formula, space group, case, theory, remark, result
Pt₆SnPb, P4/mmm, -, vdW-DF2, -, "average DOS within approximately ±0.4 eV of the Fermi level 0.456 states/eV per atom; energy of mixing ΔE_mix (reference states: Pt₃Sn and Pt₃Pb, both in space group Pm3̄m) 0.808 meV/atom"
FeSeS(001) surface, P2₁3, 11.0 Å film, HSE12, -, conduction band minimum below the vacuum level 3.3 eV
CaNiRuGe2, I-4m2, "neutral Ni-on-Ge antisite, 25-atom cell", r2SCAN, -, mean outward relaxation of the nearest neighbours around the defect -0.072 angstrom; maximum atomic displacement in the host lattice 0.122 angstrom
ScGa₃Al₃N₇, Cm, "Cd_Al (site 2 of 3), 1 in 9", PBEsol+SOC, -, net μ_spin per cell 0.998 Bohr magnetons; highest spin moment of any atom 0.261 Bohr magnetons; maximum magnitude of the site-projected orbital moment 0.004 Bohr magnetons
BeZn₃TeS₃, R3m, -, SCAN+rVV10, -, formation energy from the elements -0.8 eV/atom
CdZn₅S₆, Cm, "Zn_Cd⁰, 48-atom cell, from the pure elements", HSE06, -, formation energy E_f -0.5 eV
Na₂PbI₄, Cmmm, -, SCAN+rVV10, -, calculated maximum gap around the Fermi energy 3.082 eV; calculated occupied-unoccupied gap 3.082 eV
Sc₃MnAl₃Si₂, P31m, "V_Sc⁰, 27-atom cell", LDA, not the ground state; doubtful, net μ_spin per cell 5.447 Bohr magnetons
Ta₂Co₅NiAl₄, I4/mmm, -, MACE-MPA-0 (machine-learned potential), -, bulk modulus 191 GPa
NaCu₂H₂Se₂O₁₀, C2/m, "V_H⁰, 34-atom cell", r2SCAN, -, net μ_spin per cell 1.001 Bohr magnetons; highest spin moment of any atom 0.337 Bohr magnetons
MnCo3Se4, P-43m, "Cu substituting for Mn, 1 in 4", AM05, -, average DOS within approximately ±0.4 eV of the Fermi level 0.946 states/eV per atom
Ag2AsS3, Imm2, -, HSE06, doubtful, average DOS within approximately ±0.2 eV of the Fermi level 0.097 states/eV per atom
Mg₂Ru₂Sn, -, "(100)-oriented slab, about 10 Å thick (on the ordered crystal's own axes), with Ag for the outermost Mg", r2SCAN, -, spin polarisation near the Fermi level -11.25 %; highest spin moment of any atom 1.359 Bohr magnetons
cubic double perovskite strontium aluminum niobate, -, "Sc_Nb, 1 in 4", TM, doubtful: it includes the strain energy of another functional's geometry, energy of substitution 2.9 eV
potassium peroxide(110) surface, Cmce, 4.8 Å film, PBEsol+D3(BJ), -, ionisation energy 2.1 eV
SrZn2As2, I4/mmm, "(101) surface, 11.5 Å film", PBEsol, -, ionisation energy 4.5 eV